- Ir(111) slab with a p(2×2) array of O adatoms in threefold fcc positions (¼ monolayer), Al atom (in C4H10Al; bonded to 2 C, and to O and 2 Ir of the surface) of reacted AlEt3 (split into C4H10Al (on Ir and O) and C2H5 (on O)), adsorbate coverage of 0.98 per nm²: r²SCAN+rVV10 (remark: other products may be lower) shortest bond length Al-C 1.96 Å, longest bond length Al-C 2.25 Å, bond length Al-O (to the surface) 1.79 Å, shortest bond length Al-Ir (to the surface) 2.46 Å, longest bond length Al-Ir (to the surface) 2.62 Å, height above the adsorbate-free surface's top heavy atom 0.9 Å